Simulation summary

[LDA] ScBrI2 (C2/m): bulk modulus B = 22 GPa
[revTPSS] molybdenum diarsenide (MoAs2) (C2/m): electronic density of states near the Fermi level (within about 0.2 eV) = 0.354 states/eV per atom
[r2SCAN] BaPdZn2Ga (Imm2), at 2 GPa: calculated bandgap = 0.00 eV
[PET-MAD-S 1.6 (machine-learned potential)] chalcopyrite zinc tin arsenide (I-42d), (001) biaxial strain, ε = +0.5% (remark: without LO-TO splitting): highest optical phonon frequency at Γ = 234 cm-1
[PET-OMat-S (machine-learned potential)] Nb2VRh (P4/mmm): elastic stiffness c44 = 61.17 GPa, isotropic Poisson ratio (VRH) = 0.368, longitudinal acoustic velocity (polycrystalline average) = 5.584 km/s, transverse acoustic velocity vT in polycrystalline form = 2.554 km/s, elastic Debye temperature θD = 339.9 K
[r2SCAN] Ir4NiSi2 (R-3m): cell volume per atom = 13.5 Å³ per atom
[LAK] FrYS2 (P63/mmc) (remark: doubtful: it includes the strain energy of another functional's geometry): enthalpy of formation = -2.12 eV per atom
[r2SCAN] Ag6TeS6 (R-3m): cell volume per atom = 21.2 Å³ per atom